Computed values

4-layer stack of BN in Ab Bc Cb Ac stacking, stacking listed bottom to top, anions in uppercase by rev-vdW-DF2 (remark: not checked against measurements; this method probably binds layers somewhat too strongly) → E_b per interface 21.05 meV/Å²